Q: What does r2SCAN meta-GGA give for Pd2In [Pnma, No. 62] (remark: not checked against measurements)?
A: The PDOS_Pd-s(EF)/ΣPDOS(EF) is 8 %, the Pd p contribution to the projected density of states at the Fermi level is 3 %, the Pd d-orbital share of the PDOS at EF is 53 %, the PDOS_In-s(EF)/ΣPDOS(EF) is 7 % and the In p contribution to the projected density of states at the Fermi level is 30 %.

Task: estimate the HSE06 hybrid DFT result for a defect pair of a B-for-Mg substitution and a F-for-O substitution in B1 magnesia (charge +1, spin 1/2, about Cs symmetry, nucleus: F with 5 Mg at 2.00 to 2.20 Å, part of the defect, 2.75 Å from the atom with the most spin).
Answer: ∫(ρ↑ − ρ↓) dV over the atom's Voronoi cell 0.047 electrons, s-orbital spin population in the atom's PAW sphere 0.004 electrons and p contribution to the site's PAW-sphere spin magnetisation 0.010 electrons

Task: estimate the G0W0@ωB97X-D3(BJ)//ωB97X-D3(BJ) result for gaseous V(NH2)4 (name: tetraamidovanadium) (remark: not checked against measurements).
Answer: IE of occupied level 7, numbered from the top with degenerate levels merged 13.3 eV, IE of occupied level 8, numbered from the top with degenerate levels merged 15.5 eV, IE of occupied level 9, numbered from the top with degenerate levels merged 15.9 eV, IE of occupied level 10, numbered from the top with degenerate levels merged 16.2 eV and IE of occupied level 11, numbered from the top with degenerate levels merged 25.5 eV

Q: What does PBEsol ΔSCF on r2SCAN+rVV10 geometries give for a C atom (in C10H24N3W; bonded to 3 H and N; one of 2 alike) of the adsorbed product of the step O-H* + W(NtBu)2(NMe2)2 → O-W(NtBu)2(NMe2)* + HNMe2 on surface-hydroxylated m-HfO2(-111) (2.3 OH_t and 2.3 OH_br per nm²) (coverage = 0.76/nm2) (remark: its lab check passed, but had no case like this; the product may have lower forms)?
A: The binding energy Eb of the carbon 1s level with respect to the vacuum level of the surface without adsorbates (calibrated to one measured line) is 289.93 eV.